First-principles data

* SiH2Cl2 on GaN(0001) where there are three Cl to every four outermost Ga atoms, adsorbed as the whole molecule, 0.95 per square nanometre: r2SCAN+rVV10 (remark: the slab has an unscreened polarization field) shortest nonbonded distance from adsorbate Si to surface Cl 3.58 Å, largest change in Si-Cl bond length on adsorption 0.004 Å, largest change in Si-H bond length on adsorption -0.001 Å